Compound, Space group, Method, Effective hole mass along the crystallographic c axis [m₀], mh* (∥ a) [m₀], Hole effective mass along the b axis [m₀]
POF, Pna2₁, r2SCAN+rVV10, 0.55, 1.2, 6.6